* O vacancy in a-InGaZnO4 (quench rate 3 K/ps), 168-atom model no. 6: HSE06 (relaxed in HSE06) (remark: a learned potential made the glass; not checked against measurements) long-range migration barrier from the deepest site (charge +2) 1.49 eV
* clean a-HfO2, reaction Hf(acac)* + Hacac(g) → Hf(acac)2* + H* (on O) at a top Hf atom (originally bonded to 5 O), in-plane supercell area: 1.19 nm2: r²SCAN+rVV10 (remark: not checked against measurements; a state may be metastable; crowded by its periodic images; one patch of a glass that a learned potential made) reaction energy of the ligand's uptake -1.61 eV
* two-layer MoSe2/MoSSe heterostack (bottom to top: MoSe2, then S-Mo-Se, on sites AbA CaC), site order bottom to top, uppercase = anion, coherently strained layers: DFT-LDA (remark: not checked against measurements) energy relative to AbA BcB stacking 10.06 meV per unit cell, interlayer spacing between the facing atomic planes 2.969 Å, electrostatic potential step (vacuum above minus below) 664.7 mV, interlayer shear mode of rigid layers 20.1 cm-1, interlayer breathing mode of rigid layers 32.2 cm-1
* Mo(110)-(2×1)-O (θ = 1/2, 3-fold hollow sites), O atom (bonded to S, and to Mo of the surface) of intact adsorbed MeSO3H, areal coverage of 0.89 per square nanometer: r²SCAN ΔSCF on r²SCAN+rVV10 geometries (remark: not checked against measurements; at best metastable, as a reacted form is lower) core-level O 1s binding-energy shift (relative to O bonded to S in gaseous MeSO3H, after adding the adsorbate-free surface's work function) -1.13 eV, initial-state part of the O 1s shift (relative to O bonded to S in gaseous MeSO3H, after adding the adsorbate-free surface's work function) 1.46 eV, final-state (screening) part of the O 1s shift (relative to O bonded to S in gaseous MeSO3H, after adding the adsorbate-free surface's work function) -2.59 eV
* O interstitial in an amorphous Ga-Zn mixed oxide (Ga:Zn = 1:5 by moles of metal), at a site where it rests at charge 0 as a peroxide ion, with O bonded to Zn at 2.03 Å, Zn at 2.04 Å, Zn at 2.06 Å, and O bonded to Zn at 1.93 Å, Zn at 2.10 Å, Fermi level at the conduction band minimum, against ½O2: HSE06 hybrid DFT (remark: a learned potential made the glass; not checked against measurements, and a related check on crystals missed; a single hole may be bound too weakly; one site in one model) formation energy (charge -1) -0.05 eV
* amorphous SiO2 film surface with an areal OH density of 4.1/nm², reaction [C4H12NSi]* + Mo(cht)(CO)3 → [C4H12NSi]Mo(cht)(CO)2* + CO (Mo(cht)(CO)3 = tricarbonyl(cycloheptatriene)molybdenum) at a full inhibitor layer of bis(dimethylamino)dimethylsilane (bound by SiMe2(NMe2)2 + H* → SiC4H12N* + C2H7N; 2.1 per nm²), 1.45 nm² periodic slab model: HSE06-D3(BJ)//r²SCAN+rVV10 (remark: not checked against measurements; from a constrained structure, not a true saddle; one patch of a glass that a learned potential made; the reference layer relaxed to a lower form; the slab has a lower form) transition-state energy (relative to the separated reactants) 0.74 eV, activation barrier (from the adsorbed state) 1.62 eV
* cleavage of the Si–Cl bond in the Si(SiH3)3–Cl cluster model of halogen-etched silicon by OH⁻ in aqueous solution, direct reaction in 1 M etchant without forming an adduct, 3 extra explicit solvent waters: ωB97M-V/C-PCM//B3LYP-D4 (remark: this method missed its lab check; rough, as its top isn't a saddle) Gibbs energy barrier at 25 °C (largest rise from the reactants or any minimum reached first) 42.9 kJ/mol, log10 of the Eyring rate per bond in s⁻¹ (25 °C, 1 mol/L of etchant) 5.3
* single Mo adatom on W(110) with 0.25 ML Ir substituted into the top layer: RPBE (remark: the same calculation in r2SCAN+rVV10 missed its lab check on metal adatoms; the added element's arrangement is assumed) adsorption energy from the free atom (negative if bound) -5.077 eV